Calculated properties

Task: estimate the rev-vdW-DF2 result for subsurface interstitial H under the Rh(111) surface (1.8 H atoms/nm², most stable site up to 2.15 Å deep) (remark: this method missed its lab check on pure metals).
Answer: E_abs(H) vs. ½ H2(g) (exothermic if < 0) 0.23 eV and energy relative to adsorbed H 0.76 eV

Task: estimate the RPBE on rescaled rev-vdW-DF2 geometries result for S absorbed interstitially just under the (111) surface of Ir (S areal density 1.7 nm⁻², energetically preferred site between 2.15 and 4.3 Å deep) (remark: the same calculation in rev-vdW-DF2 missed its lab check on pure metals; a host atom moved far off its site).
Answer: reaction energy for H2S(g) → S(absorbed) + H2(g) (negative if exothermic) 4.61 eV and energy relative to adsorbed S 6.45 eV

Q: What does BEEF-vdW on rescaled rev-vdW-DF2 geometries give for subsurface interstitial P under the Si-terminated C54-TiSi2(111) surface (axes a < b < c, 1.5 P atoms/nm², most stable site up to 2.15 Å deep) (remark: the same calculation in rev-vdW-DF2 missed its lab check on pure metals; the clean surface is partly reconstructed; a host atom moved far off its site; metastable, as a structure with a displaced host atom lies over 1 eV lower)?
A: The P absorption energy E_abs referenced to gas-phase PH3 − 3/2 H2 (negative values are exothermic) is 1.51 eV and the energy relative to adsorbed P is 2.29 eV.

Task: estimate the BEEF-vdW on rescaled rev-vdW-DF2 geometries result for subsurface interstitial F under the Si-terminated TaSi2(10-12) surface (1.0 F atoms/nm², most stable site up to 2.15 Å deep) (remark: the same calculation in rev-vdW-DF2 missed its lab check on pure metals; a host atom moved far off its site).
Answer: reaction energy for HF(g) → F(absorbed) + ½ H2(g) (negative if exothermic) 2.17 eV and energy relative to adsorbed F 3.36 eV